DFT (PBEsol) predicts that 1:1:1 CN/H/SiH3-terminated 3C-SiC(111) (C face, ε = +0.8%) (remark: counted from the hydrogen-terminated face) has a surface stress change Δτ of -0.845 N/m.

VASP (PBE) gives Cl on Si(111) at −1% strain (remark: counted from the hydrogen-terminated face) a surface stress change Δτ of -0.386 N/m.